Compound & System & Theory & Remark & Restoring force on the chlorine atom at t = 10.4 fs [eV/Å] & Restoring force on the chlorine atom at t = 22.91 fs [eV/Å] & Restoring force on the chlorine atom at t = 37.71 fs [eV/Å] & Restoring force on the chlorine atom at t = 51.62 fs [eV/Å] & Restoring force on the chlorine atom at t = 71.27 fs [eV/Å] \\
\hline
initially bare cubic TaN(100), then modified (added Cl: 2.6 per nm²) & recoil ejection of Cl from the surface, 4.657 eV Cl recoil perpendicular to and away from the surface, outermost site, 1 Cl–Ta surface bond, cell area 0.77 nm², 0 K, one run & r²SCAN molecular dynamics & the fragment may still share charge with the slab where its flight was stopped & 2.12 & 1.85 & 1.22 & 0.77 & 0.43 \\